Computed values

ωB97M-V/C-PCM//B3LYP-D4 predicts that solution-phase (water) cleavage of Ge-H in cluster Ge(GeH3)3-H representing Ge, by H2O aided by H3PO4 (explicit solvation by 3 extra waters, 1 molar etchant, direct channel, not via an adduct) (remark: this method missed its lab check) has a Gibbs energy of the reactant complex relative to the separated reactants (25 °C) of 45.6 kJ/mol, a Gibbs energy of the transition state relative to the separated reactants (Ge-O forms, Ge-H breaks and 3 H transfers, 25 °C) of 174.3 kJ/mol and a Gibbs energy of the product complex relative to the separated reactants (25 °C) of 48.6 kJ/mol.
LC-ωPBE-D3(BJ)/SMD//B3LYP-D4 gives the aqueous oxidation of the Si-H bond of SiH(SiH3)2-H (a cluster model of silicon) by H2O2 (1 further explicit water, etchant at 1 mol/L, multistep oxidation) (remark: this method missed its lab check) a Gibbs energy of the reactant complex relative to the separated reactants (25 °C) of 31.1 kJ/mol, a Gibbs energy of the first transition state relative to the separated reactants (Si-O forms, 25 °C) of 149.5 kJ/mol, a Gibbs energy of the intermediate relative to the separated reactants (adduct, 25 °C) of 143.7 kJ/mol, a Gibbs energy of the second transition state relative to the separated reactants (H-O forms, Si-H breaks and O-O breaks, 25 °C) of 174.5 kJ/mol and a Gibbs energy of the product complex relative to the separated reactants (25 °C) of -387.0 kJ/mol.
r²SCAN-D4/SMD//B3LYP-D4 predicts that the aqueous cleavage of the Si-O bond of Si(C(CH3)3)(CH3)2-OSiH3 (a cluster model of a silylated oxide or low-k film) by OH⁻ (microsolvated by 3 extra waters, 1 mol/L etchant, associative route) (remark: this method missed its lab check) has a Gibbs energy of the reactant complex relative to the separated reactants (25 °C) of 30.8 kJ/mol, a Gibbs energy of the first transition state relative to the separated reactants (Si-O forms, 25 °C) of 85.8 kJ/mol, a Gibbs energy of the intermediate relative to the separated reactants (adduct, 25 °C) of 80.4 kJ/mol, a Gibbs energy of the second transition state relative to the separated reactants (Si-O breaks, 25 °C) of 90.5 kJ/mol and a Gibbs energy of the product complex relative to the separated reactants (25 °C) of -0.8 kJ/mol.
ωB97M-V/SMD//B3LYP-D4 predicts that the aqueous cleavage of the Si-O bond of Si(OH)2-O in the ring Si(OH)2O(SiH2O)3 (a cluster model of SiO2) by HO2⁻ (keeping its O-O bond) (microsolvated by 3 extra waters, 1 mol/L etchant, associative route) (remark: this method missed its lab check) has a Gibbs energy of the reactant complex relative to the separated reactants (25 °C) of -19.5 kJ/mol, a Gibbs energy of the first transition state relative to the separated reactants (Si-O forms, 25 °C) of 24.7 kJ/mol, a Gibbs energy of the intermediate relative to the separated reactants (adduct, 25 °C) of 0.6 kJ/mol, a Gibbs energy of the second transition state relative to the separated reactants (Si-O breaks, 25 °C) of 38.2 kJ/mol and a Gibbs energy of the product complex relative to the separated reactants (25 °C) of 0.3 kJ/mol.
PBE0-D3(BJ)/SMD//B3LYP-D4 gives the NH3-induced splitting of the Si–N bond in a water-solvated silicon nitride cluster (Si(NHSiH3)3-NH2) (microsolvated by 3 extra waters, 1 mol/L etchant, associative route) (remark: this method missed its lab check) a Gibbs energy of the reactant complex relative to the separated reactants (25 °C) of 17.4 kJ/mol, a Gibbs energy of the first transition state relative to the separated reactants (Si-O forms and H transfer, 25 °C) of 63.2 kJ/mol, a Gibbs energy of the first intermediate relative to the separated reactants (adduct, 25 °C) of 63.3 kJ/mol, a Gibbs energy of the second transition state relative to the separated reactants (H transfer, 25 °C) of 63.3 kJ/mol, a Gibbs energy of the second intermediate relative to the separated reactants (adduct, 25 °C) of 11.2 kJ/mol and a Gibbs energy of the third transition state relative to the separated reactants (Si-N forms, 25 °C) of 72.7 kJ/mol.
ωB97M-V/C-PCM//B3LYP-D4 predicts that the aqueous reaction Si(NH2)(OH)2-NH2 + HF + HCl (Si–N cleavage, silicon nitride cluster model) (explicit solvation by 3 extra waters, 1 molar etchant in preassociated form, associative channel) (remark: this method missed its lab check) has a Gibbs energy of the reactant complex relative to the separated reactants (25 °C) of -44.0 kJ/mol, a Gibbs energy of the first transition state relative to the separated reactants (Si-F forms and H transfer, 25 °C) of -19.9 kJ/mol, a Gibbs energy of the first intermediate relative to the separated reactants (adduct, 25 °C) of -62.6 kJ/mol, a Gibbs energy of the second transition state relative to the separated reactants (2 H transfers, 25 °C) of -55.4 kJ/mol, a Gibbs energy of the second intermediate relative to the separated reactants (adduct, 25 °C) of -61.8 kJ/mol and a Gibbs energy of the third transition state relative to the separated reactants (3 H transfers, 25 °C) of -55.3 kJ/mol.
LC-ωPBE-D3(BJ)/SMD//B3LYP-D4 gives the aqueous cleavage of the Si-O bond of Si(NH2)3-OSiH3 (a cluster model of silicon oxynitride) by H2F3⁻ (3 further explicit waters, etchant at 1 mol/L, associative path) (remark: this method missed its lab check) a Gibbs energy of the reactant complex relative to the separated reactants (25 °C) of -0.6 kJ/mol, a Gibbs energy of the first transition state relative to the separated reactants (Si-F forms and H transfer, 25 °C) of 21.7 kJ/mol, a Gibbs energy of the first intermediate relative to the separated reactants (adduct, 25 °C) of -40.8 kJ/mol, a Gibbs energy of the second transition state relative to the separated reactants (2 H transfers, 25 °C) of -19.1 kJ/mol, a Gibbs energy of the second intermediate relative to the separated reactants (adduct, 25 °C) of -48.8 kJ/mol and a Gibbs energy of the third transition state relative to the separated reactants (Si-O forms and H transfer, 25 °C) of -4.4 kJ/mol.
DLPNO-CCSD(T)/CBS//B3LYP-D4 plus ωB97M-V/SMD solvation gives Hf–N bond cleavage in HfF3-NH2 (a cluster model of an oxidized hafnium nitride surface) by OH⁻ in aqueous solution (microsolvated by 3 additional H2O, c(etchant) = 1 mol/L, bond hydrolysis) (remark: this method missed its lab check; includes the metal's uptake of water; the metal may hold too few waters) a Gibbs energy of the reactant complex relative to the separated reactants (25 °C) of -205.8 kJ/mol, a Gibbs energy of the transition state relative to the separated reactants (Hf-N breaks, 25 °C) of -150.0 kJ/mol and a Gibbs energy of the product complex relative to the separated reactants (25 °C) of -192.5 kJ/mol.
ωB97M-V/SMD//B3LYP-D4 predicts that the aqueous cleavage of the In-As bond of In(OH)2(H2O)-AsH2 (a cluster model of InAs) by acetic acid (3 further explicit waters, etchant at 1 mol/L, a path on which the metal first binds the new group) (remark: this method missed its lab check; includes the metal's uptake of water; the metal may hold too few waters) has a Gibbs energy of the reactant complex relative to the separated reactants (25 °C) of -23.0 kJ/mol, a Gibbs energy of the first transition state relative to the separated reactants (In-O forms, 25 °C) of -11.8 kJ/mol and a Gibbs energy of the third transition state relative to the separated reactants (In-As breaks, 25 °C) of 10.1 kJ/mol.
ωB97M-V/SMD//B3LYP-D4 gives the cleavage of the Si–H bond in the silicon cluster model SiH(SiH3)2–H by HF in aqueous solution (no added explicit water, 1 mol L⁻¹ etchant, direct reaction path bypassing any adduct) (remark: this method missed its lab check) a Gibbs energy of the reactant complex relative to the separated reactants (25 °C) of 19.8 kJ/mol, a Gibbs energy of the transition state relative to the separated reactants (Si-F forms, Si-H breaks and H transfer, 25 °C) of 169.2 kJ/mol and a Gibbs energy of the product complex relative to the separated reactants (25 °C) of -61.2 kJ/mol.
ωB97M-V/C-PCM//B3LYP-D4 predicts that the aqueous oxidation of the Si-Si bond of Si(OH)3-SiH2CH3 (a cluster model of carbon-doped silicon) by HO2⁻ (stepwise oxidation mechanism, 3 additional explicit waters, etchant concentration 1 mol/L) (remark: this method missed its lab check) has a Gibbs energy of the reactant complex relative to the separated reactants (25 °C) of -16.4 kJ/mol, a Gibbs energy of the first transition state relative to the separated reactants (Si-O forms, 25 °C) of 21.0 kJ/mol, a Gibbs energy of the intermediate relative to the separated reactants (adduct, 25 °C) of -2.9 kJ/mol, a Gibbs energy of the second transition state relative to the separated reactants (Si-O forms, Si-Si breaks, O-O breaks and H transfer, 25 °C) of 20.9 kJ/mol and a Gibbs energy of the product complex relative to the separated reactants (25 °C) of -575.7 kJ/mol.
ωB97M-V/C-PCM//B3LYP-D4 predicts that the oxidative attack of H2O2 on the Al–N bond of the AlCl2(H2O)–NH2 cluster model of AlN in water (stepwise oxidation mechanism, 3 additional explicit waters, etchant concentration 1 mol/L) (remark: this method missed its lab check; includes the metal's uptake of water; the metal may hold too few waters) has a Gibbs energy of the reactant complex relative to the separated reactants (25 °C) of -17.1 kJ/mol, a Gibbs energy of the first transition state relative to the separated reactants (Al-O forms and H transfer, 25 °C) of 42.9 kJ/mol, a Gibbs energy of the intermediate relative to the separated reactants (with the bond whole and a new group other than water on the metal, 25 °C) of -10.7 kJ/mol and a Gibbs energy of the product complex relative to the separated reactants (25 °C) of -109.9 kJ/mol.
ωB97M-V/SMD//B3LYP-D4 predicts that the reaction of Ge(SiH3)3–OH (model compound for SiGe) with HF and the H3O⁺ ion that cleaves the Ge–O linkage in water (explicit solvation by 3 extra waters, 1 molar etchant in preassociated form, associative channel) (remark: this method missed its lab check) has a Gibbs energy of the reactant complex relative to the separated reactants (25 °C) of 6.8 kJ/mol, a Gibbs energy of the intermediate relative to the separated reactants (adduct, 25 °C) of 6.9 kJ/mol and a Gibbs energy of the product complex relative to the separated reactants (25 °C) of 0.0 kJ/mol.
PBE0-D3(BJ)/SMD//B3LYP-D4 gives the aqueous cleavage of the Si-H bond of Si-H at a corner of a ten-atom cage cut from silicon and capped with H, as on a (111) face (a cluster model of silicon) by water (helped by H3PO4) (microsolvated by 3 extra waters, 1 mol/L etchant, associative route) (remark: this method missed its lab check) a Gibbs energy of the reactant complex relative to the separated reactants (25 °C) of 21.4 kJ/mol, a Gibbs energy of the intermediate relative to the separated reactants (adduct, 25 °C) of 139.3 kJ/mol, a Gibbs energy of the second transition state relative to the separated reactants (Si-H breaks and 2 H transfers, 25 °C) of 142.1 kJ/mol and a Gibbs energy of the product complex relative to the separated reactants (25 °C) of -12.3 kJ/mol.
PBE0-D3(BJ)/SMD//B3LYP-D4 predicts that aqueous-phase hydrolytic cleavage of the Si–H bond of SiF3-H with H3O⁺ as the acid (microsolvated by 3 extra waters, 1 mol/L etchant, associative route) (remark: this method missed its lab check; probably too high, as the hydronium must stay beside the bond) has a Gibbs energy of the reactant complex relative to the separated reactants (25 °C) of 36.4 kJ/mol, a Gibbs energy of the first transition state relative to the separated reactants (2 Si-O bonds form and H transfer, 25 °C) of 95.7 kJ/mol, a Gibbs energy of the intermediate relative to the separated reactants (adduct, 25 °C) of 69.6 kJ/mol, a Gibbs energy of the second transition state relative to the separated reactants (Si-H breaks and H transfer, 25 °C) of 106.1 kJ/mol and a Gibbs energy of the product complex relative to the separated reactants (25 °C) of -37.1 kJ/mol.
LC-ωPBE-D3(BJ)/SMD//B3LYP-D4 gives the aqueous cleavage of the Si-O bond of Si(OH)3-OH by OH⁻ (no further explicit waters, etchant at 1 mol/L, associative path) (remark: this method missed its lab check; with so few waters the separated reactants lie too high, so the etchant seems too reactive) a Gibbs energy of the reactant complex relative to the separated reactants (25 °C) of -50.5 kJ/mol, a Gibbs energy of the first transition state relative to the separated reactants (Si-O forms, 25 °C) of 8.9 kJ/mol, a Gibbs energy of the intermediate relative to the separated reactants (adduct, 25 °C) of -33.0 kJ/mol, a Gibbs energy of the second transition state relative to the separated reactants (Si-O breaks, 25 °C) of 7.9 kJ/mol and a Gibbs energy of the product complex relative to the separated reactants (25 °C) of -51.3 kJ/mol.
ωB97M-V/SMD//B3LYP-D4 gives the aqueous cleavage of the Sn-O bond of Sn(CH3)(OH)2-OSn(OH)2CH3 (a cluster model of a tin-oxo resist) by oxalic acid (3 additional explicit waters, etchant concentration 1 mol/L, via initial coordination of the entering group to the metal) (remark: this method missed its lab check; includes the metal's uptake of water; the metal may hold too few waters; forms with a further bridge, which can be much lower, were left out) a Gibbs energy of the reactant complex relative to the separated reactants (25 °C) of -39.1 kJ/mol, a Gibbs energy of the first transition state relative to the separated reactants (Sn-O forms, 25 °C) of -13.7 kJ/mol, a Gibbs energy of the first intermediate relative to the separated reactants (with the bond whole and a new group other than water on the metal, 25 °C) of -44.7 kJ/mol, a Gibbs energy of the second intermediate relative to the separated reactants (with the bond whole and a new group other than water on the metal, 25 °C) of -87.2 kJ/mol, a Gibbs energy of the third transition state relative to the separated reactants (Sn-O breaks, 25 °C) of -55.6 kJ/mol and a Gibbs energy of the product complex relative to the separated reactants (25 °C) of -71.1 kJ/mol.
ωB97M-V/C-PCM//B3LYP-D4 predicts that the breaking of the Sc-O bond by aqueous F⁻ in scandium silicate modeled as the cluster Sc(OH)2(H2O)-OSi(OH)3 (3 additional explicit waters, etchant concentration 1 mol/L, via initial coordination of the entering group to the metal) (remark: this method missed its lab check; includes the metal's uptake of water; the metal may hold too few waters; forms with a further bridge, which can be much lower, were left out) has a Gibbs energy of the reactant complex relative to the separated reactants (25 °C) of -62.0 kJ/mol, a Gibbs energy of the first transition state relative to the separated reactants (Sc-F forms, 25 °C) of -30.9 kJ/mol, a Gibbs energy of the first intermediate relative to the separated reactants (with the bond whole and a new group other than water on the metal, 25 °C) of -87.0 kJ/mol, a Gibbs energy of the second transition state relative to the separated reactants (2 H transfers, 25 °C) of -56.8 kJ/mol, a Gibbs energy of the second intermediate relative to the separated reactants (with the bond whole and a new group other than water on the metal, 25 °C) of -62.9 kJ/mol and a Gibbs energy of the third transition state relative to the separated reactants (Sc-O breaks, 25 °C) of -41.4 kJ/mol.
LC-ωPBE-D3(BJ)/SMD//B3LYP-D4 gives the cleavage of the Si–O bond in the Ga silicate model cluster SiF3-OGa(OH)2(H2O) by aqueous H3PO4 (microsolvated by 3 extra waters, 1 mol/L etchant, associative route) (remark: this method missed its lab check; includes the metal's uptake of water; the metal may hold too few waters; forms with a further bridge, which can be much lower, were left out) a Gibbs energy of the reactant complex relative to the separated reactants (25 °C) of -17.7 kJ/mol, a Gibbs energy of the first transition state relative to the separated reactants (Si-O forms, 25 °C) of 6.2 kJ/mol, a Gibbs energy of the first intermediate relative to the separated reactants (adduct, 25 °C) of -11.9 kJ/mol, a Gibbs energy of the second transition state relative to the separated reactants (2 H transfers, 25 °C) of 7.6 kJ/mol, a Gibbs energy of the second intermediate relative to the separated reactants (adduct, 25 °C) of -8.0 kJ/mol and a Gibbs energy of the third transition state relative to the separated reactants (Si-O forms, 25 °C) of 7.2 kJ/mol.
LC-ωPBE-D3(BJ)/SMD//B3LYP-D4 gives Ga-O bond breaking by HCl(aq) in Ga2O3 modeled as a GaCl2(H2O)-OGa(OH)2(H2O) cluster (reactants plus 3 explicit H2O, preformed etchant complex conc. 1 M, incoming group attaches to the metal first) (remark: this method missed its lab check; includes the metal's uptake of water; the metal may hold too few waters; forms with a further bridge, which can be much lower, were left out) a Gibbs energy of the reactant complex relative to the separated reactants (25 °C) of -28.5 kJ/mol, a Gibbs energy of the first transition state relative to the separated reactants (Ga-Cl forms, 25 °C) of 4.0 kJ/mol, a Gibbs energy of the intermediate relative to the separated reactants (with the bond whole and a new group other than water on the metal, 25 °C) of -35.7 kJ/mol, a Gibbs energy of the second transition state relative to the separated reactants (Ga-O breaks, 25 °C) of 3.1 kJ/mol and a Gibbs energy of the product complex relative to the separated reactants (25 °C) of -23.6 kJ/mol.
LC-ωPBE-D3(BJ)/SMD//B3LYP-D4 gives the Si-Ge bond-breaking step in wet etching of SiGe (modeled by the Si(GeH3)(OH)2-GeH3 cluster) by liquid water (2 additional explicit water molecules, pure water, associative mechanism) (remark: this method missed its lab check) a Gibbs energy of the reactant complex relative to the separated reactants (25 °C) of 11.8 kJ/mol, a Gibbs energy of the first transition state relative to the separated reactants (Si-O forms, 25 °C) of 61.6 kJ/mol, a Gibbs energy of the first intermediate relative to the separated reactants (adduct, 25 °C) of 59.5 kJ/mol, a Gibbs energy of the second transition state relative to the separated reactants (Si-Ge breaks, 25 °C) of 90.9 kJ/mol, a Gibbs energy of the second intermediate relative to the separated reactants (with the bond broken and a new group on the center, 25 °C) of 88.4 kJ/mol and a Gibbs energy of the third transition state relative to the separated reactants (H transfer, 25 °C) of 90.5 kJ/mol.
ωB97M-V/C-PCM//B3LYP-D4 predicts that Sn–O bond cleavage in Sn(OH)F2-OSn(OH)3 (a cluster model of SnO2) by OH⁻ in aqueous solution (microsolvated by 3 additional H2O, c(etchant) = 1 mol/L, bond hydrolysis) (remark: this method missed its lab check; includes the metal's uptake of water; the metal may hold too few waters; forms with a further bridge, which can be much lower, were left out) has a Gibbs energy of the reactant complex relative to the separated reactants (25 °C) of -241.5 kJ/mol, a Gibbs energy of the transition state relative to the separated reactants (Sn-O breaks, 25 °C) of -186.2 kJ/mol and a Gibbs energy of the product complex relative to the separated reactants (25 °C) of -197.9 kJ/mol.
LC-ωPBE-D3(BJ)/SMD//B3LYP-D4 predicts that the SiF3-NHSiH3 + H2O reaction in aqueous solution (Si–N cleavage, silicon nitride cluster model) (2 additional explicit water molecules, pure water, associative mechanism) (remark: this method missed its lab check) has a Gibbs energy of the reactant complex relative to the separated reactants (25 °C) of 22.4 kJ/mol, a Gibbs energy of the first transition state relative to the separated reactants (Si-O forms, 25 °C) of 28.5 kJ/mol, a Gibbs energy of the first intermediate relative to the separated reactants (adduct, 25 °C) of 5.8 kJ/mol, a Gibbs energy of the second transition state relative to the separated reactants (Si-O forms, 25 °C) of 44.5 kJ/mol, a Gibbs energy of the second intermediate relative to the separated reactants (adduct, 25 °C) of 41.8 kJ/mol and a Gibbs energy of the third transition state relative to the separated reactants (Si-O breaks and H transfer, 25 °C) of 43.2 kJ/mol.
ωB97M-V/C-PCM//B3LYP-D4 predicts that the aqueous cleavage of the Si-H bond of Si(OH)-H on an edge of a ten-atom cage cut from silicon and capped with H, as on a (100) face (a cluster model of silicon) by OH⁻ with N(CH3)4⁺ (explicit solvation by 3 extra waters, 1 molar etchant in preassociated form, associative channel) (remark: this method missed its lab check) has a Gibbs energy of the reactant complex relative to the separated reactants (25 °C) of -19.9 kJ/mol, a Gibbs energy of the first transition state relative to the separated reactants (Si-O forms, 25 °C) of 19.7 kJ/mol, a Gibbs energy of the intermediate relative to the separated reactants (adduct, 25 °C) of -6.2 kJ/mol, a Gibbs energy of the second transition state relative to the separated reactants (Si-H breaks and H transfer, 25 °C) of 30.8 kJ/mol and a Gibbs energy of the product complex relative to the separated reactants (25 °C) of -108.5 kJ/mol.